Calculated properties

LaPdSi(11-20) surface in P63/mmc, #194 (6.3 Å film) was studied in HSE12s (remark: doubtful: it includes the strain energy of another functional's geometry), where its surface energy per unit area equals 1.33 J/m2.
Within HISS, Ti3Rh4Au(10-10) surface in R-3m, #166 (3.8 Å film) (remark: doubtful: it includes the strain energy of another functional's geometry) is found to have a surface energy per unit area of 2.19 J/m2.
CaGa2Al(001) surface in Pnma, #62 (5.6 Å film) was studied in WC (remark: doubtful: it includes the strain energy of another functional's geometry), where its surface energy per unit area equals 0.98 J/m2.
Within optB88-vdW, KTlCdSnTe4(001) surface in I222, #23 (12.7 Å film) (remark: doubtful: it includes the strain energy of another functional's geometry) is found to have a surface energy per unit area of 0.31 J/m2.
Within MACE-MPA-0 (machine-learned potential), Mg2Ni3In(11-20) surface in P63/mmc, #194 (7.6 Å film) is found to have a surface energy per unit area of 1.22 J/m2.
Within PBEsol, YZr3C2S2(11-20) surface in P3m1, #156 (5.2 Å film) is found to have a surface energy per unit area of 2.21 J/m2.
Within PBEsol, the (001) surface of Ta2Mo9 in P-1 (13.6 Å film) is found to have a surface energy per unit area of 3.66 J/m2.
Within r²SCAN, the (010) surface of GaAlN2 in Cm (4.7 Å film) is found to have a surface energy per unit area of 2.34 J/m2.
Within r²SCAN, the (100) surface of Sc2Ni2In in P4/mbm (10.6 Å film) is found to have a surface energy per unit area of 1.54 J/m2.
Within HSE06, NbPd2(100) surface in I4/mmm, #139 (5.0 Å film) (remark: doubtful: it includes the strain energy of another functional's geometry) is found to have a surface energy per unit area of 2.24 J/m2.
Ta2W3(0001) surface in R-3m, #166 (13.9 Å film) was studied in HSE06 (remark: doubtful: it includes the strain energy of another functional's geometry), where its surface energy per unit area equals 4.42 J/m2.
Within TM, the (100) surface of rutile MgF2 in P42/mnm (13.9 Å film) (remark: doubtful: it includes the strain energy of another functional's geometry) is found to have a surface energy per unit area of 0.98 J/m2.
Within LDA, VSiSb(100) surface in P4/nmm, #129 (8.8 Å film) (remark: doubtful: it includes the strain energy of another functional's geometry) is found to have a surface energy per unit area of 1.94 J/m2.
Within r²SCAN, a (100) slab of NaIO3 (sodium iodate) in Pnma, #62 (12.8 Å film) is found to have a surface energy per unit area of 0.36 J/m2.
The (100) surface of SrScPd2Al in I-4m2 (6.4 Å film) was studied in MACE-MPA-0 (machine-learned potential), where its surface energy per unit area equals 0.96 J/m2.
The (010) surface of NiPS in P21/c (5.5 Å film) was studied in SOGGA (remark: doubtful: it includes the strain energy of another functional's geometry), where its surface energy per unit area equals 0.91 J/m2.
Within PBEsol, FrNa2P(100) surface in Pmmn, #59 (5.0 Å film) is found to have a surface energy per unit area of 0.28 J/m2.
SrMg2As2(11-20) surface in P-3m1, #164 (13.2 Å film) was studied in HISS (remark: doubtful: it includes the strain energy of another functional's geometry), where its surface energy per unit area equals 0.86 J/m2.
Within r²SCAN, TiTa2W2Mo4(100) surface in C2/m, #12 (6.4 Å film) is found to have a surface energy per unit area of 3.36 J/m2.
The (0001) surface of Ca3InN3 in P63/m (12.5 Å film) was studied in rMS-RPBEl (remark: doubtful: it includes the strain energy of another functional's geometry), where its surface energy per unit area equals 0.45 J/m2.
La8Ag2Al(110) surface in C2/m, #12 (9.8 Å film) was studied in r2SCAN+SOC, where its surface energy per unit area equals 0.89 J/m2.
Fe4CoPt2Ni(110) surface in P4mm, #99 (5.7 Å film) was studied in r²SCAN, where its surface energy per unit area equals 2.30 J/m2.
Within r²SCAN, Sc3Pt4In(10-10) surface in R-3m, #166 (6.6 Å film) is found to have a surface energy per unit area of 1.43 J/m2.
Within r2SCAN+rVV10, the (100) surface of CaRu2GeAs in I4mm (6.3 Å film) (remark: doubtful: it includes the strain energy of another functional's geometry) is found to have a surface energy per unit area of 1.93 J/m2.
The (100) surface of Sr2TaO4 in I4/mmm (4.0 Å film) was studied in HSE06 (remark: doubtful: it includes the strain energy of another functional's geometry), where its surface energy per unit area equals 0.70 J/m2.
Within r2SCAN+rVV10, SrLaAu3(001) surface in Cmcm, #63 (6.9 Å film) (remark: doubtful: it includes the strain energy of another functional's geometry) is found to have a surface energy per unit area of 1.07 J/m2.
Within PET-OMat-S (machine-learned potential), IrCo(001) surface in Pnma, #62 (10.3 Å film) is found to have a surface energy per unit area of 2.66 J/m2.
Within PBEsol, Ni5Cu6(001) surface in C2/m, #12 (10.7 Å film) is found to have a surface energy per unit area of 2.40 J/m2.
The (100) surface of BaMgCu in P4/nmm (8.7 Å film) was studied in LDA (remark: doubtful: it includes the strain energy of another functional's geometry), where its surface energy per unit area equals 0.76 J/m2.
Within MACE-MPA-0 (machine-learned potential), HfPtNiIn(110) surface in F-43m, #216 (6.8 Å film) is found to have a surface energy per unit area of 1.17 J/m2.
Zr6N2O(001) surface in Pnnm, #58 (4.9 Å film) was studied in r²SCAN, where its surface energy per unit area equals 2.20 J/m2.
Nb5Bi(100) surface in Cmmm, #65 (4.6 Å film) was studied in PBEsol, where its surface energy per unit area equals 1.81 J/m2.